DFT results

Mg$_{3}$ZnO$_{4}$ [Pmmm, orthorhombic], uniaxial [100] strain of -2% by LAK → computed energy band gap 4.11 eV